Ta3CN2 (#38) / DFT (PBEsol) / V/N 11 A^3/atom
WMoN2 (Cc), -1% biaxial strain in the (001) plane / r2SCAN meta-GGA / V/N 10 A^3/atom
Ru3Ir2Co (#12), -1% biaxial strain in the (100) plane / PET-OMat-S (machine-learned potential) / V/N 13 A^3/atom
ZrNF (#131) / revPBE / V/N 12 A^3/atom